First-principles data

Crystal, Symmetry, Case, Functional, Result
HgBaSe2, Pmc21, -, r2SCAN+rVV10, modulus of rigidity 17 GPa; Young modulus 45 GPa
rock-salt calcia, -, "ion: Li, by: interstitial, directions: 1", "a search for hops corrected in HSE06 (with a learned potential, which alone relaxed some or all structures)", HSE06 migration barrier of interstitial Li along the lowest-energy path 1.139 eV
ZnZr8N4, I4/m, -, DFT (r2SCAN), modulus of rigidity 70 GPa; Young modulus 182 GPa
Ni3In6Pb, Pmmn, -, DFT (r2SCAN), density 8.87 g/cm3; energy relative to competing phases 84 meV per atom; crystal binding energy relative to isolated atoms 3.21 eV per atom; Fermi-level density of states 0.40 per eV per atom
CdBeGe2P4, I-4, -, DFT (r2SCAN), clamped-ion permittivity ε∞ computed with the r2SCAN functional 10.39
Ag2HgGeSe2S2, C2, Si on Se's site, "r2SCAN+rVV10, against HSE06's band edges", "depth of the donor charge transition level from the CBM 0.66 eV; acceptor CTL w.r.t. VBM 1.05 eV; ionization energy of the deepest defect level, measured from the nearer band edge 0.43 eV; defect PL peak position 0.46 eV; classical barrier for nonradiative carrier capture 0.11 eV"
WLaBO6, P21, -, G0W0@r2SCAN, calculated QP gap at the G0W0 level 6.31 eV
BiSnPt, P2/m, -, DFT (r2SCAN), formation energy from the elements -0.3 eV per atom
nickel aluminum oxide (NiAl2O4), Fd-3m, -, DFT (r2SCAN), magnetic moment per atom 0.0 μB/atom
BiSbTe3, P2/m, -, rev-vdW-DF2, magnetic moment per atom 0.0 μB/atom
Al2Rh5As, Pbam, (010) slab, DFT (r2SCAN), specific surface energy 2.0 J/m²
WInO2, R-3m, -, DFT (r2SCAN), bulk elastic modulus 117 GPa
Cs2V5O13, I4mm, -, r2SCAN+U+rVV10, bulk elastic modulus 25 GPa
Si2H2S3, P-421c, -, hybrid DFT (HSE06), calculated bandgap energy 4.2 eV
MgSrO2, P4/mmm, -, hybrid DFT (HSE06), calculated Eg^dir 3.50 eV
NiSi3P4, I-42m, -, hybrid DFT (HSE06), calculated bandgap energy 0.9 eV